At the PET-OMat-S (machine-learned potential) level, intermetallic PdIn₃ (Cmcm, no. 63) shows a shear modulus (Hill average) of 15.60 GPa, a Young's modulus (Hill average) of 43.01 GPa, a Poisson's ratio (Hill average) of 0.378, a longitudinal speed of sound in a polycrystal of 3.108 km/s, a transverse speed of sound in a polycrystal of 1.374 km/s and an elastic Debye temperature of 163.2 K.
At the PET-OMAD-S (machine-learned potential) level, a substitutional Te impurity at the S site (Te_{S}) (site 2 of 6) in Cd₇S₆Se (R3m, no. 160) (1 in 18) shows a substitution energy of 0.71 eV.
According to HISS, the (10-10) surface plane of TiNiSi (titanium nickel silicide) (P-62m, no. 189) (15.7 Å film) has a density of states within about 0.2 eV of the Fermi level of 0.344 states/eV per atom.
At the RS-DDH level, Mn substituting for Cu in Ag3CuCl4 (I-42m) (1 in 4) (remark: doubtful: the moment doesn't fit the electron count, so bands are partly filled on this k-mesh) shows a calculated widest gap near the Fermi level of 1.570 eV, a calculated gap between filled and empty levels of 0.000 eV, a net spin moment of the cell of 5.25 μB and a largest spin moment on one atom of 4.503 μB.
According to OFR2, a substitutional Ga impurity at the Pt site (Ga_{Pt}) in intermetallic Sc₄PtAu₂Zn (R-3m, no. 166) (1 in 4) (remark: doubtful: it includes the strain energy of another functional's geometry) has a substitution energy of 1.39 eV.
According to r2SCAN, intermetallic Y₂RhPd (Fm-3m, no. 225) has a lattice constant a of 6.912 Å, a density of 7.785 g/cm³, a mean distance to the nearest neighbour of 2.993 Å and a shortest distance between two atoms of 2.993 Å.
At the r2SCAN level, a neutral vacant Ru site (Va_{Ru}) in NaSr₂RuO₆ (sodium strontium ruthenium oxide) (P2₁/c, no. 14) (40-atom cell) shows a net spin moment of the cell of 4 μB.
According to HSE06, intermetallic Ti₆AuGa₅ (Immm, no. 71) has a calculated band gap of 0.00 eV.
According to HSE06, intermetallic Y₃Ru₂Au (P4/mmm, no. 123) (remark: doubtful: it includes the strain energy of another functional's geometry) has a formation energy of -0.63 eV per atom.
At the r2SCAN level, a substitutional Ag impurity at the Al site (Ag_{Al}) (site 2 of 3) in orthorhombic MnAl₆ (1 in 24) shows a lattice constant a of 7.480 Å, a lattice constant b of 6.434 Å, a lattice constant c of 8.756 Å, a mean distance from the doped site to its 11 nearest neighbours of 2.765 Å and a change in volume per atom of 0.720 %.
At the HSE06 level, a substitutional Al impurity at the Cu site (Al_{Cu}) in stannite Cu₂ZnGeSe₄ (1 in 10) (remark: doubtful) shows a calculated widest gap near the Fermi level of 0.471 eV. As measured, undoped Cu2ZnGeSe4 (phase not stated) has a band gap of 1.63 eV (direct).
According to r2SCAN+rVV10, LaH₂I (R-3m, no. 166) has a volume of 20.8 Å³ per atom.
According to revTPSS, Ni₂HfGe₂ (nickel hafnium germanide) (I4/mmm, no. 139) has a density of states within about 0.4 eV of the Fermi level of 0.601 states/eV per atom.
According to PBEsol, the (001) surface of MgY2 (Cmcm) (13.5 Å film) has a work function of 3.47 eV.
At the HSE06 level, Li substituting for Ni in Cs2Ni3S4 (P63/mmc) (1 in 12) shows a calculated widest gap near the Fermi level of 1.802 eV and a calculated gap between filled and empty levels of 0.000 eV.
According to r2SCAN, Cl substituting for S in Ta14AuS2 (R-3) (1 in 4) has a lattice constant a of 7.454 Å, a lattice constant c of 18.34 Å, a mean distance from the doped site to its 6 nearest neighbours of 2.476 Å and a change in volume per atom of 0.179 %.